crystal, symmetry, case, method, remark, ΔEf [eV]
trigonal Sc₁₀As₃Se₃, No. 157, "neutral scandium-site vacancy (V(Sc)) (15-fold site), 48-atom supercell, referenced to the pure elements", r2SCAN+D3(BJ), -, 1.91
tetragonal rhodium cobalt phosphide (RhCoP), No. 129, "neutral cobalt-site vacancy (V(Co)), 24-atom supercell, referenced to the pure elements", DFT-PBEsol, -, 1.01
SnSCNF, Pnma, "neutral S vacancy, 40-atom cell, from the pure elements", r2SCAN+rVV10, doubtful: it includes the strain energy of another functional's geometry, 1.42
tetragonal rubidium platinum oxide (Rb₃PtO₄), No. 139, "neutral rubidium-site vacancy (V(Rb)) (8-fold site), 32-atom supercell, referenced to the pure elements", DFT-HSE06, doubtful: it includes the strain energy of another functional's geometry, 3.11
tetragonal intermetallic LaZr₂Ir₂, No. 139, "neutral antisite lanthanum on the zirconium sublattice (La(Zr)), 25-atom supercell, referenced to the pure elements", DFT-HSE06, doubtful: it includes the strain energy of another functional's geometry, 1.39
Mg2Ni3B, R-3m, "neutral B interstitial, 24-atom cell, from the pure elements", DFT (LDA), doubtful: it includes the strain energy of another functional's geometry, 0.28
Zr2TiTe6, -, "neutral Ti-on-Zr antisite in a sheet, 27-atom cell, from the pure elements", DFT-PBEsol, -, 0.56
orthorhombic scandium indium gallium nitride (Sc₂In₂GaN₅), No. 71, "neutral antisite gallium on the scandium sublattice (Ga(Sc)), 30-atom supercell, referenced to the pure elements", DFT-r2SCAN, -, 4.02